Calculated properties

Formula; Case; Theory; Remark; ⟨σ_ion v⟩ for Maxwellian electrons at kT_e = 2 eV [m³/s]; ⟨σ_ion v⟩ for Maxwellian electrons at kT_e = 3 eV [m³/s]; ⟨σ_ion v⟩ for Maxwellian electrons at kT_e = 5 eV [m³/s]; ⟨σ_ion v⟩ for Maxwellian electrons at kT_e = 10 eV [m³/s]
gaseous CoCl2(thf); name: dichloro(tetrahydrofuran)cobalt; binary-encounter-Bethe (BEB) theory on G0W0 levels//ωB97X-D3(BJ); not checked against measurements; 4.2e-16; 3.7e-15; 2.6e-14; 1.4e-13